Computed values

formula; symmetry; method; remark; mixing energy relative to Sn₆Se₅ and Sn₆Te₅ in the C2/m structure [meV atom⁻¹]
Sn₆Te₂Se₃; C2; r²SCAN; doubtful: the cell and its end members may not have kept one structure; 0.407